Computed values

r2SCAN meta-GGA predicts that TlFe(BO3)2 (space group No. 148) has a heat of formation of -1.91 eV atom⁻¹.
r2SCAN meta-GGA gives Cs3OBr (space group No. 221) a heat of formation of -1.45 eV atom⁻¹.
r2SCAN meta-GGA gives ZrIrSb (space group F-43m) a heat of formation of -1.11 eV atom⁻¹.
HSE06 hybrid DFT predicts that Ba4OF6 (space group No. 137) has a heat of formation of -3.76 eV atom⁻¹.